With PBE, we obtain for the neutral point defect V_Li (site 2 of 2) in Li2CuMoWO8 (P1) (periodic cell with 26 atoms) a total spin magnetic moment of the cell of 0.994 Bohr magnetons and a maximum spin magnetic moment on a single atom of 0.564 Bohr magnetons.